Simulation summary

We ran DFT (r2SCAN) on Cs2MgF4 [I4/mmm] and found that its net magnetization is 0.00 μB/atom.
When In3Pb4 [R-3m] is calculated with DFT (LDA), the net magnetization is 0.00 μB/atom.
We ran r2SCAN+rVV10 on NiSi2P2 [P2_1/c] and found that its net magnetization is 0.00 μB/atom.
We ran DFT-PBEsol on SrLaNi3As3O [P4/nmm] and found that its net magnetization is 0.00 μB/atom.
When CaZnAl3 [I4mm] is calculated with DFT (r2SCAN), the net magnetization is 0.00 μB/atom.
We ran r2SCAN+rVV10 on Cs2AgAsBr6 [Fm-3m] and found that its net magnetization is 0.00 μB/atom.
We ran r2SCAN+rVV10 on K3SrAg [Cmcm] and found that its net magnetization is 0.00 μB/atom.
When MgSc6S8 [Fm-3m] is calculated with DFT-PBEsol, the net magnetization is 0.00 μB/atom.
When Mg3PdPt2 [P4/mmm] is calculated with DFT (r2SCAN), the net magnetization is 0.00 μB/atom.
We ran r2SCAN+rVV10 on NbBr3 [P6_3/mcm] and found that its net magnetization is 0.00 μB/atom.
We ran DFT (r2SCAN) on ScTiGe [I4/mmm] and found that its net magnetization is 0.54 μB/atom.
When SrAl2Se4 [Cccm] is calculated with DFT (r2SCAN), the net magnetization is 0.00 μB/atom.
We ran r2SCAN+rVV10 on Hg2TaOF5 [P1] and found that its net magnetization is 0.00 μB/atom.
When MnCrO4 [Cmmm] is calculated with DFT (r2SCAN), the net magnetization is 0.00 μB/atom. Experiment gives Mn0.5Cr0.5O2 (alloy, orthorhombically distorted rutile, CaCl2 type, Pnnm) a saturation moment per atom of 0.107 μB.
We ran DFT (r2SCAN) on CsPHF5 [P1] and found that its net magnetization is 0.00 μB/atom.
When LiPHF5 [P1] is calculated with DFT (r2SCAN), the net magnetization is 0.00 μB/atom.
We ran DFT (r2SCAN) on Sr2AuO3 [C2/m] and found that its net magnetization is 0.00 μB/atom.
When Ac4OsBr4 [C2/c] is calculated with DFT (r2SCAN), the net magnetization is 0.00 μB/atom.
When Li2HgCl4 [I-42m] is calculated with DFT-PBEsol, the net magnetization is 0.00 μB/atom.
We ran r2SCAN+rVV10 on Y2SI2 [R-3m] and found that its net magnetization is 0.00 μB/atom.
We ran DFT (r2SCAN) on TiMoSn [Cmcm] (remark: the magnetic order is undecided) and found that its net magnetization is 0.07 μB/atom.
When Sr2GaNbO6 [I4/m] is calculated with hybrid DFT (HSE06), the net magnetization is 0.00 μB/atom.
When KBaInAs2 [Cmc2_1] is calculated with hybrid DFT (HSE06), the net magnetization is 0.00 μB/atom.
When Sc3TiS4 [Pm-3m] is calculated with DFT (r2SCAN), the net magnetization is 0.00 μB/atom.
We ran rev-vdW-DF2 on YInTe2 [R-3m] and found that its net magnetization is 0.00 μB/atom.
When LaCuZnP2 [P3m1] is calculated with DFT (r2SCAN), the net magnetization is 0.00 μB/atom.
When Sn2(BF4)F3 [P3m1] is calculated with DFT (r2SCAN), the net magnetization is 0.00 μB/atom.
When TlCuTe2 [P4/nmm] is calculated with r2SCAN+rVV10, the net magnetization is 0.00 μB/atom.
When Na2InBr3 [P4/nmm] is calculated with r2SCAN+rVV10, the net magnetization is 0.00 μB/atom.
We ran r2SCAN+rVV10 on Li2AuSb [R3m] and found that its net magnetization is 0.00 μB/atom.
We ran r2SCAN+rVV10 on Na2MgH4 [I4/mmm] and found that its net magnetization is 0.00 μB/atom.
When NbBeB [P-6m2] is calculated with DFT (r2SCAN), the net magnetization is 0.00 μB/atom.